{"compound": "Cu(100) (clean surface)", "system": "ordered monolayer of the amine C6H7N (R-NH2 → RNH2*, R = phenyl), 3.94 molecules per nm², 2 per cell", "method": "rev-vdW-DF2", "remark": "this kind of calculation missed its lab check; such tilts were far too large; not every molecule is bonded to the surface", "mean tilt of the tails from the surface normal [degrees]": 52}